Computed values

LaHfPt (I4/mmm) by r²SCAN -> shear modulus μ 25 GPa, Young's modulus of elasticity 69 GPa
MgCd4Se5 (I-4) by r2SCAN+rVV10 -> shear modulus μ 15 GPa, Young's modulus of elasticity 41 GPa
tricalcium aluminate (P1) by r²SCAN -> shear modulus μ 32 GPa, Young's modulus of elasticity 84 GPa; vs experimental value: Ca3Al2O6 (Pa-3): Young's modulus 145 GPa
NiVTe₂ (Pmna) by r²SCAN -> shear modulus μ 13 GPa, Young's modulus of elasticity 33 GPa
Sc₁₅C₁₉ (P4/mnc) by r²SCAN -> shear modulus μ 91 GPa, Young's modulus of elasticity 224 GPa
CrGeSbO6 (P42nm) by r2SCAN+U+rVV10 -> shear modulus μ 127 GPa, Young's modulus of elasticity 324 GPa
Cd₁₅IrO₈Te₈ (P1) by r²SCAN -> shear modulus μ 15 GPa, Young's modulus of elasticity 40 GPa
Pt₅PbSi (P4/mmm) by r²SCAN -> shear modulus μ 59 GPa, Young's modulus of elasticity 162 GPa
orthorhombic strontium stannate (Pnma) by r²SCAN -> shear modulus μ 86 GPa, Young's modulus of elasticity 218 GPa
ordered Hf₀.₃₇₅Zr₀.₆₂₅N (R3̄m) by r²SCAN -> shear modulus μ 161 GPa, Young's modulus of elasticity 403 GPa
RbHf₅Te₈ (C2/m) by r²SCAN -> shear modulus μ 25 GPa, Young's modulus of elasticity 61 GPa
ZrTiPd (P4/nmm) by r²SCAN -> shear modulus μ 46 GPa, Young's modulus of elasticity 124 GPa
La3Ru2B2N3 (I4/mmm) by r²SCAN -> shear modulus μ 66 GPa, Young's modulus of elasticity 175 GPa
Sr₂LaSbO₆ (P2₁/c) by r²SCAN -> shear modulus μ 59 GPa, Young's modulus of elasticity 153 GPa
V5Se8 (C2/m) by r²SCAN -> shear modulus μ 43 GPa, Young's modulus of elasticity 105 GPa
tantalum dioxide (P2₁/c) by r²SCAN -> shear modulus μ 96 GPa, Young's modulus of elasticity 255 GPa
cubic double perovskite Ba₂YBiO₆ by r2SCAN+rVV10 -> shear modulus μ 78 GPa, Young's modulus of elasticity 196 GPa
apatite-type Ba₅Re₃O₁₅I by r2SCAN+rVV10 -> shear modulus μ 27 GPa, Young's modulus of elasticity 72 GPa
LiPr₃Rh₃ (Cmcm) by r²SCAN -> shear modulus μ 18 GPa, Young's modulus of elasticity 51 GPa
MgZr₁₅Si₁₆ (Cm) by r²SCAN -> shear modulus μ 91 GPa, Young's modulus of elasticity 225 GPa
Sc2Mg (Cmcm) by PBEsol -> shear modulus μ 25 GPa, Young's modulus of elasticity 64 GPa
Pt2Se3 (R-3m) by r2SCAN+rVV10 -> shear modulus μ 35 GPa, Young's modulus of elasticity 87 GPa
Fe₅CoGa₆ (Cmmm) by r²SCAN -> shear modulus μ 72 GPa, Young's modulus of elasticity 184 GPa
AlVO₃ (R3̄) by r2SCAN+U+rVV10 -> shear modulus μ 116 GPa, Young's modulus of elasticity 300 GPa
HfCoPt₂ (P4/mmm) by r²SCAN -> shear modulus μ 115 GPa, Young's modulus of elasticity 294 GPa
Mo₂SbS₂ (P2₁/m) by PBEsol -> shear modulus μ 57 GPa, Young's modulus of elasticity 140 GPa
Bi3W2SbO12 (P1) by r2SCAN+U -> shear modulus μ 45 GPa, Young's modulus of elasticity 107 GPa
HoTcAl (Imma) by PBEsol -> shear modulus μ 59 GPa, Young's modulus of elasticity 154 GPa
CaCu₂O₃ (Pmmn) by r2SCAN+rVV10 -> shear modulus μ 29 GPa, Young's modulus of elasticity 78 GPa
Zr₂S (P6₃/mmc) by r²SCAN -> shear modulus μ 67 GPa, Young's modulus of elasticity 172 GPa
TlGeF₃ (P1) by r2SCAN+rVV10 -> shear modulus μ 6 GPa, Young's modulus of elasticity 15 GPa
Cu₃ScO₆ (C2/m) by r²SCAN -> shear modulus μ 48 GPa, Young's modulus of elasticity 123 GPa